First-principles data

crystal & theory & remark & result \\
\hline
isolated Cu adatom on Cu(111) with 0.25 ML Cl & DFT (PBEsol) & the same calculation in r2SCAN+rVV10 missed its lab check on metal adatoms; the added element's arrangement is assumed & E$_{ads}$ (vs. isolated atom, negative = bound) -3.534 eV \\
a single Au adatom on one layer of pseudomorphic Au on W(110) & transition-state theory on r2SCAN+rVV10 & not checked against measurements; the added element's arrangement is assumed & hop frequency per pathway in the easiest direction at 25 °C 8.7e+06 s⁻¹; hop frequency per pathway in the easiest direction at 100 °C 9.1e+07 s⁻¹; hop frequency per pathway in the easiest direction at 250 °C 1.3e+09 s⁻¹; hop frequency per pathway in the easiest direction at 400 °C 5.8e+09 s⁻¹ \\